At the DD-RSH-CAM level, a Pb atom occupying an Al lattice site (PbAl) in Al₂SbAs (P4̄m2) (ordered alloy) shows a dNN(Pb–As) at q = +1 of 2.71 Å, a Pb off-site displacement, q = +1 of 0.04 Å, a dNN(Pb–As) at q = -1 of 2.87 Å and a Pb off-site displacement, q = -1 of 0.39 Å.
At the optB88-vdW//rev-vdW-DF2 level, the reaction N2H4* → 2 NH2* on Mo(110) precovered with 1.1 PhMe per nm² (1.75 nm² cell) (remark: the same calculation in rev-vdW-DF2 missed its lab check on clean surfaces' barriers) shows a forward barrier Ea,fwd, referenced to the adsorbed reactant of 0.23 eV and a reverse barrier referenced to the products adsorbed separately of 2.99 eV.
According to r2SCAN+rVV10, the reaction NH3 → NH2* + H* (dissociative adsorption) on bare TiN(100) (1.16 nm² cell) (remark: its electronic state is in doubt) has a ZPE(TS) − ZPE(adsorbed state) of -0.17 eV, a change in the transition-state energy on including ZPE, versus separated reactants of -0.07 eV, a zero-point vibrational contribution to ΔE_ads in the pre-reaction state of 0.09 eV and a zero-point vibrational energy (ZPVE) correction to the reaction energy of the product relative to the separated reactants of 0.01 eV.
At the harmonic transition-state theory on optB88-vdW//rev-vdW-DF2 level, the reaction Mo((CH3)3CN)2(N(CH3)2)2* → Mo((CH3)3CN)2(CH3NCH2)(N(CH3)2)* + H* on Si-terminated tetragonal MoSi2(112) precovered with 4.8 H per nm² (simulation cell of 1.65 nm² in the surface plane) (remark: the same calculation in rev-vdW-DF2 missed its lab check on clean surfaces' barriers; the barrier may be far too high, as the path may not begin at the reactant's lowest pose; the surface itself rearranges; the layer rearranges into a higher form than its reference, and a lower one may exist; may be too fast, as any rise to the separated fragments isn't counted) shows a base-10 logarithm of the forward reaction rate constant in s⁻¹ at 200 °C of 0.8, a base-10 logarithm of the forward reaction rate constant in s⁻¹ at 300 °C of 2.6, a base-10 logarithm of the forward reaction rate constant in s⁻¹ at 400 °C of 4.0 and a log10 of the unblocked reaction probability per gas-surface encounter at 300 °C (no blocking by the layer) of 0.0.